Task: estimate the HSE06-D3(BJ)//r2SCAN+rVV10 result for the etch step (*N)3SiF + HF(g) → (*N)2SiF2 + *NH (HF breaking the Si-N back bond, with a neighbouring group of the surface as the proton's relay) on a-Si$_3$N$_4$ with 4.3 NH$_2$/nm² and 4.3 NH/nm² (Si site with initial bond lengths Si-F 1.61 Å and Si-N 1.74, 1.74, 1.75 Å, breaking the 1.74 Å bond, 1.16 nm² cell) (remark: r2SCAN+rVV10 missed its lab check on barriers; a higher saddle may lie on the way; its edge-sharing tetrahedra may be unusually reactive; one patch of a glass that a learned potential made; one site of one small amorphous model; the saddle covers only a later part of the step; the surface is metastable, as it has a lower form).
Answer: ΔE‡ measured from the separated reactants 1.19 eV

Task: estimate the PBE0-D3(BJ) on r2SCAN+rVV10 geometries result for the reaction As-Se + HF → As-F + H-Se of one molecule with one As-Se bond in amorphous As2Se3 (at one 2.4 Å bond picked as typical, with the attacked As bonded to 3 Se, and the leaving Se to 2 As at an angle of 100° to the bond) (remark: barely checked against measurements; a learned potential made the glass; probably about 0.2 eV too low, to judge by coupled cluster on molecules; the highest of 2 saddles).
Answer: E(TS) − E(free molecule) − E(empty glass) 1.26 eV and barrier height from the molecule's lowest-energy configuration adjacent to the bond 1.61 eV

Task: estimate the r2SCAN on r2SCAN+rVV10 geometries result for the reaction Ge-Ge + NH3 → Ge-NH2 + H-Ge of one molecule with one Ge-Ge bond in amorphous GeSe (at one 2.5 Å bond picked for a low transition state, with the attacked Ge bonded to 4 Ge, and the leaving Ge to 3 Se and 1 Ge at angles of 92°, 93° and 148° to the bond) (remark: barely checked against measurements; a learned potential made the glass; probably about 0.2 eV too low, to judge by coupled cluster on molecules; a higher saddle may lie on the way).
Answer: E(TS) − E(free molecule) − E(empty glass) 1.61 eV and barrier height from the molecule's lowest-energy configuration adjacent to the bond 0.88 eV

Q: What does rev-vdW-DF2 on r2SCAN+rVV10 geometries give for the reaction Se-Se + CH3OH → Se-OCH3 + H-Se of one molecule with one Se-Se bond in amorphous GeSe2 (mean over 3 typical bonds) (remark: barely checked against measurements; a learned potential made the glass; probably about 0.2 eV too low, to judge by coupled cluster on molecules; at some sites it includes a lasting rearrangement of the glass)?
A: The E(TS) − E(free molecule) − E(empty glass) is 1.74 eV.

Q: What does ωB97M-V//r2SCAN+rVV10 give for the ligand transfer F* + AlCl(CH3)2 → CH3* + AlFCl(CH3), which hands CH3 to a top In atom (originally bonded to 3 O and 3 F; already with 2 CH3 in place of as many F; already 2.7 Å from its original site) on In$_2$O$_3$(111) (bixbyite, Ia-3, fluorinated surface, 3.4 F/nm²) (cell area 1.78 nm²) (remark: r2SCAN+rVV10 missed its lab check on barriers; the barrier may be largely the molecule's release from another site)?
A: The energy of the TS referenced to the separated reactants is -0.94 eV.

Q: What does r2SCAN on r2SCAN+rVV10 geometries give for the reaction Nb-O + H2S → Nb-SH + H-O of one molecule with one Nb-O bond in a-Nb$_2$O$_5$ (for cleavage of one 2.01 Å bond selected for a low transition-state energy, where the attacked Nb has 5 O neighbors and the departing O has 2 Nb neighbors, with an Nb–O–Nb angle of 151°) (remark: barely checked against measurements; a learned potential made the glass; other bonds change too; probably about 0.2 eV too low, to judge by coupled cluster on molecules; the search is unsure in glasses with a metal; the attacked bond doesn't fully break)?
A: The E(TS) − E(free molecule) − E(empty glass) is 0.52 eV and the barrier height from the molecule's lowest-energy configuration adjacent to the bond is 0.41 eV.

Task: estimate the r2SCAN+rVV10 result for the reaction Si-Si + HBr → Si-Br + H-Si of one molecule with one Si-Si bond in a-SiO_x with x = 1.75 (simulation cell: Si$_{40}$O$_{70}$) (average of 3 typical bonds) (remark: barely checked against measurements; the glass is a bond-switching model; probably about 0.2 eV too low, to judge by coupled cluster on molecules; many such bonds gave no path).
Answer: E(TS) − E(free molecule) − E(empty glass) 2.01 eV and barrier height from the molecule's lowest-energy configuration adjacent to the bond 1.45 eV

Task: estimate the rev-vdW-DF2 on r2SCAN+rVV10 geometries result for the reaction Sn-O + H2 → Sn-H + H-O of one molecule with one Sn-O bond in a-ZnSnO$_3$ (one site picked for a low TS, d(Sn–O) = 1.96 Å, CN(attacked Sn) = 5 O, CN(leaving O) = 2 Zn + 1 Sn, angles to the bond at O = 104°, 124°) (remark: barely checked against measurements; a learned potential made the glass; probably about 0.2 eV too low, to judge by coupled cluster on molecules; the search is unsure in glasses with a metal; reducing the cations instead may be far more favourable; the attacked bond doesn't fully break; the energy may include a settling of the glass; a higher saddle may lie on the way).
Answer: E(TS) − E(free molecule) − E(empty glass) 1.04 eV

Q: What does rev-vdW-DF2 on r2SCAN+rVV10 geometries give for the reaction Ti-O + H2 → Ti-H + H-O of one molecule with one Ti-O bond in a-SrTiO$_3$ (for one 1.99 Å bond taken as typical, with O (coordinated to 2 Ti and 2 Sr, at 86°, 97° and 101° to the bond) displaced from the attacked Ti (5-fold coordinated by O)) (remark: barely checked against measurements; a learned potential made the glass; other bonds change too; probably about 0.2 eV too low, to judge by coupled cluster on molecules; the search is unsure in glasses with a metal; reducing the cations instead may be far more favourable)?
A: The E(TS) − E(free molecule) − E(empty glass) is 1.83 eV.

Task: estimate the HSE06-D3(BJ)//r2SCAN+rVV10 result for the reaction O-Ga(NMe2)2* + H2O → O-Ga(NMe2)(OH)* + HNMe2 (co-reactant's ligand exchange; following O-H* + Ga(NMe2)3 → O-Ga(NMe2)2* + HNMe2; the grafted Ga is bonded to one O and one OH of the surface) on hydroxylated rutile SnO2(110), with 4.7 terminal OH and 4.7 bridging OH per nm² (1.29 nm² cell) (remark: r2SCAN+rVV10 missed its lab check on barriers; a barrierless path may exist; other bonds change too; sensitive to the slab's thickness; the reference surface relaxed to a lower form; the starting surface has a lower form; the surface rearranged as it relaxed).
Answer: apparent barrier referenced to separated reactants 0.21 eV

Q: What does PBE0-D3(BJ) on r2SCAN+rVV10 geometries give for the reaction Si-Si + CH3OH → Si-OCH3 + H-Si of one molecule with one Si-Si bond in amorphous SiC:H with a hydrogen content of 42 at.% (simulation cell Si$_{40}$C$_{44}$H$_{60}$) (average of 3 typical bonds) (remark: barely checked against measurements; the glass is a bond-switching model; probably about 0.2 eV too low, to judge by coupled cluster on molecules; many such bonds gave no path)?
A: The E(TS) − E(free molecule) − E(empty glass) is 2.74 eV and the barrier height from the molecule's lowest-energy configuration adjacent to the bond is 1.74 eV.

Q: What does rev-vdW-DF2 on r2SCAN+rVV10 geometries give for the reaction Si-N + HBr → Si-Br + H-N of one molecule with one Si-N bond in Si-rich a-SiN:H with 13 at.% H (Si$_{52}$N$_{56}$H$_{16}$ model) (lowest identified by screening such bonds) (remark: barely checked against measurements; the glass is a bond-switching model; probably about 0.2 eV too low, to judge by coupled cluster on molecules; the molecule may have easier ways to react; the attacked bond doesn't fully break)?
A: The E(TS) − E(free molecule) − E(empty glass) is -0.28 eV.

Task: estimate the rev-vdW-DF2 on r2SCAN+rVV10 geometries result for the reaction Si-O + H2S → Si-SH + H-O of one molecule with one Si-O bond in amorphous HfSiO4 (mean over 2 typical bonds) (remark: barely checked against measurements; a learned potential made the glass; probably about 0.2 eV too low, to judge by coupled cluster on molecules; the search is unsure in glasses with a metal; the molecule may have easier ways to react; at some sites a higher saddle may lie on the way).
Answer: E(TS) − E(free molecule) − E(empty glass) 2.24 eV and barrier height from the molecule's lowest-energy configuration adjacent to the bond 2.11 eV

Task: estimate the PBE0-D3(BJ) on r2SCAN+rVV10 geometries result for the reaction Ta-O + H2S → Ta-SH + H-O of one molecule with one Ta-O bond in amorphous Ta2O5 (at one 1.94 Å bond picked for a low product, with the attacked Ta bonded to 6 O, and the leaving O to 2 Ta at an angle of 133° to the bond) (remark: barely checked against measurements; a learned potential made the glass; other bonds change too; probably about 0.2 eV too low, to judge by coupled cluster on molecules; the search is unsure in glasses with a metal; the attacked bond doesn't fully break; a higher saddle may lie on the way).
Answer: E(TS) − E(free molecule) − E(empty glass) 3.76 eV

Q: What does rev-vdW-DF2 on r2SCAN+rVV10 geometries give for the reaction Si-H + H2 → Si-H + H2 of one molecule with one Si-H bond in amorphous SiCN:H dielectric whose H atomic fraction is 21% (represented by Si$_{46}$N$_{32}$C$_{26}$H$_{28}$) (attack at Si with 1 H, 2 N and 1 C nearest neighbors, breaking a typical 1.49 Å bond to H, itself attached to 1 Si) (remark: barely checked against measurements; the glass is a bond-switching model; other bonds change too; this glass's gap and easiest reactions may be those of defects; probably about 0.2 eV too low, to judge by coupled cluster on molecules)?
A: The E(TS) − E(free molecule) − E(empty glass) is 2.50 eV and the barrier height from the molecule's lowest-energy configuration adjacent to the bond is 2.67 eV.

Task: estimate the r2SCAN on r2SCAN+rVV10 geometries result for the reaction Si-O + H2 → Si-H + H-O of one molecule with one Si-O bond in a-La$_2$Si$_2$O$_7$ (for cleavage of an individual 1.63 Å Si–O bond chosen for a low-lying transition state, target Si bearing 4 O, departing O shared by 1 Si and 2 La at 99° and 124° to that bond) (remark: barely checked against measurements; a learned potential made the glass; other bonds change too; probably about 0.2 eV too low, to judge by coupled cluster on molecules; the search is unsure in glasses with a metal; the highest of 2 saddles; includes a lasting rearrangement of the glass; a higher saddle may lie on the way).
Answer: E(TS) − E(free molecule) − E(empty glass) 1.74 eV

Q: What does PBE0-D3(BJ) on r2SCAN+rVV10 geometries give for the reaction Si-O + HBr → Si-Br + H-O of one molecule with one Si-O bond in Si$_{36}$F$_8$O$_{68}$ model of FSG (SiOF) containing 7 atom % F (at one Si–O bond (1.62 Å) chosen for its low-lying transition state, where the attacked Si has 1 F and 3 O neighbors and the leaving O has 2 Si neighbors and a bond angle of 133°) (remark: barely checked against measurements; the glass is a bond-switching model; probably about 0.2 eV too low, to judge by coupled cluster on molecules)?
A: The E(TS) − E(free molecule) − E(empty glass) is 0.99 eV and the barrier height from the molecule's lowest-energy configuration adjacent to the bond is 1.36 eV.

Q: What does rev-vdW-DF2//r2SCAN+rVV10 give for the etch step (*Si)SiF3 + Br(g) → *Si• + SiBrF3(g) (Br• breaking the last Si-Si back bond; once the site has reacted with 2 F2) on Si(111) covered by 1 ML F (one per top Si atom) (cell area 1.15 nm²) (remark: r2SCAN+rVV10 missed its lab check on barriers; an adsorbed atom starts beneath the surface; semilocal DFT tends to lower or remove radicals' barriers; without the halogen atom's spin-orbit coupling)?
A: The energy of the TS referenced to the separated reactants is 0.05 eV.

Q: What does r2SCAN+rVV10 give for the reaction Ge-S + H2S → Ge-SH + H-S of one molecule with one Ge-S bond in a-GeS$_2$ (average of 3 typical bonds) (remark: barely checked against measurements; a learned potential made the glass; probably about 0.2 eV too low, to judge by coupled cluster on molecules)?
A: The E(TS) − E(free molecule) − E(empty glass) is 1.19 eV and the barrier height from the molecule's lowest-energy configuration adjacent to the bond is 0.98 eV.

Task: estimate the r2SCAN+rVV10 result for the reaction Si-N + CH3OH → Si-OCH3 + H-N of one molecule with one Si-N bond in amorphous SiBCN with 8 at.% H (Si$_{28}$B$_{24}$N$_{54}$C$_8$H$_{10}$ model) (lowest identified by screening such bonds) (remark: barely checked against measurements; the glass is a bond-switching model; this glass's gap and easiest reactions may be those of defects; probably about 0.2 eV too low, to judge by coupled cluster on molecules).
Answer: E(TS) − E(free molecule) − E(empty glass) -0.65 eV

Q: What does r2SCAN+rVV10 give for the reaction Si-N + HCl → Si-Cl + H-N of one molecule with one Si-N bond in a-Si$_2$N$_2$O (one 1.72 Å bond picked for low TS energy and forming Si–N–Si angles of 87° and 122°, with 1 O and 3 N on the attacked Si and 3 Si on the leaving N) (remark: barely checked against measurements; a learned potential made the glass; probably about 0.2 eV too low, to judge by coupled cluster on molecules; the highest of 2 saddles; the attacked bond doesn't fully break)?
A: The E(TS) − E(free molecule) − E(empty glass) is 0.37 eV and the barrier height from the molecule's lowest-energy configuration adjacent to the bond is 0.11 eV.

Q: What does r2SCAN+rVV10 give for the reaction La-O + H2O → La-OH + H-O of one molecule with one La-O bond in a-La$_2$Hf$_2$O$_7$ (one site picked for a low TS, d(La–O) = 2.42 Å, CN(attacked La) = 6 O, CN(leaving O) = 1 Hf + 2 La, angles to the bond at O = 104°, 131°) (remark: barely checked against measurements; a learned potential made the glass; other bonds change too; probably about 0.2 eV too low, to judge by coupled cluster on molecules; the search is unsure in glasses with a metal; the attacked bond doesn't fully break; the energy may include a settling of the glass)?
A: The E(TS) − E(free molecule) − E(empty glass) is -0.97 eV.

Task: estimate the rev-vdW-DF2//r2SCAN+rVV10 result for the reaction O-H* + TiBr4 → O-TiBr3* + HBr (first ligand exchange) on hydroxylated anatase TiO$_2$(001) with 4.7 terminal OH/nm² (surface supercell of 1.28 nm²) (remark: r2SCAN+rVV10 missed its lab check on barriers; a lower path may exist).
Answer: apparent barrier referenced to separated reactants 0.16 eV and reverse barrier height with respect to an intermediate 0.19 eV

Q: What does r2SCAN on r2SCAN+rVV10 geometries give for the reaction Al-O + CH3OH → Al-OCH3 + H-O of one molecule with one Al-O bond in a-LaAlO$_3$ (for one 1.81 Å bond taken as typical, with O (coordinated to 2 Al and 2 La, at 94°, 97° and 158° to the bond) displaced from the attacked Al (4-fold coordinated by O)) (remark: barely checked against measurements; a learned potential made the glass; other bonds change too; probably about 0.2 eV too low, to judge by coupled cluster on molecules; the search is unsure in glasses with a metal; the attacked bond doesn't fully break)?
A: The E(TS) − E(free molecule) − E(empty glass) is 3.42 eV.